Calculated properties

KNbO<sub>6</sub>Sc<sub>2</sub> (C2/m) by r2SCAN => heat of formation -3.17 eV/atom
CsRbSb2F8 (C2) by PBEsol+D3(BJ) (remark: doubtful: it includes the strain energy of another functional's geometry) => heat of formation -2.55 eV/atom
CdZn3Se3Te (P3m1) by PBEsol => heat of formation -0.53 eV/atom
ordered Bi<sub>2</sub>Te<sub>2</sub>Se<sub>0.5</sub>S<sub>0.5</sub> (P2/m) by rVV10 => heat of formation -0.31 eV/atom
FeHf<sub>3</sub>Rh<sub>2</sub> (P4/mmm) by OFR2 => heat of formation -0.68 eV/atom
Ba2CuIrGe6 (Amm2) by MACE-MPA-0 (machine-learned potential) => heat of formation -0.43 eV/atom
ordered ZnSi<sub>0.5</sub>Ge<sub>0.5</sub>N<sub>2</sub> (Pc) by PBEsol => heat of formation -0.60 eV/atom
CrRuVZr (P4mm) by r2SCAN (remark: doubtful) => heat of formation -0.16 eV/atom
Ni<sub>4</sub>Ti (I4/m) by rev-vdW-DF2 => heat of formation -0.32 eV/atom
BiClS<sub>2</sub>Zn (C2/m) by SevenNet-l3i5 (machine-learned potential) => heat of formation -0.64 eV/atom
V3CN2 (Immm) by SCAN (remark: doubtful: it includes the strain energy of another functional's geometry) => heat of formation -0.96 eV/atom
Al<sub>2</sub>Ga<sub>4</sub>P<sub>3</sub>Sb<sub>3</sub> (P3m1) by PET-OMAD-S (machine-learned potential) => heat of formation -0.19 eV/atom
AgLiO (F-43m) by r2SCAN => heat of formation -0.72 eV/atom
Cs<sub>2</sub>F<sub>5</sub>MoO (I4mm) by optB88-vdW => heat of formation -3.00 eV/atom
Hg<sub>2</sub>MgS<sub>3</sub> (Immm) by LDA => heat of formation -0.58 eV/atom
ordered AgIn<sub>0.5</sub>Al<sub>0.5</sub>TeSe (P1) by PBEsol => heat of formation -0.36 eV/atom
CuIrMgZr (F-43m) by PET-OMat-S (machine-learned potential) => heat of formation -0.47 eV/atom
Pt<sub>2</sub>TeY<sub>2</sub> (P-6m2) by LDA => heat of formation -1.10 eV/atom
Y2AuAg (Fm-3m) by optPBE-vdW => heat of formation -0.65 eV/atom
ordered W<sub>0.75</sub>Mo<sub>0.25</sub>Si<sub>2</sub> (P4/mmm) by r²SCAN+SOC => heat of formation -0.34 eV/atom
BeBi<sub>4</sub>CdSn<sub>2</sub> (I-4) by PET-OMAD-S (machine-learned potential) => heat of formation 0.16 eV/atom
CaIrO3-type MgO<sub>3</sub>Si by MS0 => heat of formation -2.74 eV/atom; vs experimental value: MgO3Si (enstatite, Pbca): formation enthalpy -1548.9 kJ/mol (298 K)
Al<sub>2</sub>BaSe<sub>4</sub> (Cccm) by PBEsol => heat of formation -1.29 eV/atom
BiF<sub>6</sub>Sc (R-3) by PBEsol => heat of formation -3.16 eV/atom